Computed values

(110)-oriented CrFeSi surface in F-43m, No. 216, film thickness 16.8 Å by SevenNet-0 (machine-learned potential) => surface formation energy 1.81 J m-2
(010)-oriented HfTiGe4 surface in Amm2, No. 38, film thickness 3.7 Å by GGA-PBEsol => surface formation energy 1.72 J m-2
Ti2NbIn in Cmcm, (001) surface, 7.1 Å film by r²SCAN => surface formation energy 1.96 J m-2
(001)-oriented HfTi4N4 surface in I4/m, No. 87, film thickness 4.2 Å by HSE (remark: doubtful: it includes the strain energy of another functional's geometry) => surface formation energy 1.59 J m-2
(110)-oriented TaNbCrRu surface in P4mm, No. 99, film thickness 10.9 Å by r²SCAN (remark: doubtful: the cells may be in different spin or electronic states, so their differences needn't come from the stated change) => surface formation energy 2.96 J m-2
(100)-oriented BaPtAuBiSb surface in P21/m, No. 11, film thickness 9.8 Å by HSE (remark: doubtful: it includes the strain energy of another functional's geometry) => surface formation energy 0.55 J m-2
(101)-oriented MgLa2Cu2 surface in P4/mbm, No. 127, film thickness 5.2 Å by SevenNet-0 (machine-learned potential) => surface formation energy 0.77 J m-2
(001)-oriented CsVSe2 surface in C2/c, No. 15, film thickness 10.6 Å by vdW-DF-cx (remark: doubtful: it includes the strain energy of another functional's geometry) => surface formation energy 0.56 J m-2
(11-20)-oriented Mg2Cd3STe4 surface in R3m, No. 160, film thickness 4.5 Å by HSE => surface formation energy 0.21 J m-2
(111)-oriented L12 CrPt3 surface, film thickness 4.5 Å by HSE (remark: doubtful: it includes the strain energy of another functional's geometry) => surface formation energy 1.71 J m-2
(10-10)-oriented NbIrIn surface in P-62m, No. 189, film thickness 6.7 Å by r²SCAN => surface formation energy 2.16 J m-2
RhAg8 in I4/mmm, (110) surface, 12.0 Å film by r²SCAN => surface formation energy 1.01 J m-2
(100)-oriented EuGa4 surface in I4/mmm, No. 139, film thickness 8.6 Å by GGA-PBEsol => surface formation energy 0.82 J m-2
(001)-oriented β-OsP4 surface, film thickness 4.7 Å by r²SCAN => surface formation energy 1.67 J m-2
Au2Cu2Sn3Bi in P3m1, (11-20) surface, 4.3 Å film by r²SCAN => surface formation energy 0.62 J m-2
V2W in P-3m1, (10-10) surface, 11.0 Å film by HSE (remark: doubtful: it includes the strain energy of another functional's geometry) => surface formation energy 3.13 J m-2
LaAuCuGa2 in P4/nmm, (110) surface, 8.7 Å film by GGA-PBEsol => surface formation energy 1.20 J m-2
(100)-oriented K2CdSbH surface in P21/m, No. 11, film thickness 14.1 Å by GGA-PBEsol => surface formation energy 0.16 J m-2
(10-10)-oriented Sc2TiB6 surface in P6/mmm, No. 191, film thickness 9.3 Å by r²SCAN => surface formation energy 3.06 J m-2
(11-20)-oriented Al3BN2P2 surface in P3m1, No. 156, film thickness 4.9 Å by GGA-PBEsol => surface formation energy 0.98 J m-2
(010)-oriented TaNbMoP3 surface in Amm2, No. 38, film thickness 9.8 Å by HSE (remark: doubtful: it includes the strain energy of another functional's geometry) => surface formation energy 2.69 J m-2
(101)-oriented CaTaGe surface in P4/nmm, No. 129, film thickness 10.8 Å by AM05 (remark: doubtful: it includes the strain energy of another functional's geometry) => surface formation energy 1.85 J m-2
(110)-oriented η-Mn3N2 surface in I4/mmm, No. 139, film thickness 5.9 Å by r²SCAN (remark: not the ground state) => surface formation energy 1.11 J m-2
(101)-oriented Nb5WMo4 surface in P4/mmm, No. 123, film thickness 12.5 Å by r2SCAN+SOC => surface formation energy 3.23 J m-2